sodium bismuth fluoride (space group Pmn21) by HSE06 → calculated electronic band gap 5.97 eV
HoMn3N3 (space group Cm) by r2SCAN (remark: 4f moments left out) → net spin moment 0.00 μB per atom